Computed values

Formula	Space group	Case	Method	Geometry-optimised interlayer separation (layers 1 and 2 from the top) [Å]	Geometry-optimised interlayer separation (layers 2 and 3 from the top) [Å]	Geometry-optimised interlayer separation (layers 3 and 4 from the top) [Å]
Mo	Im-3m	free-standing 0.63 nm thick (100) film, 4 atomic layers, with 10.1 H atoms/nm² adsorbed in an ordered layer on the top face	r²SCAN	1.432	1.667	1.361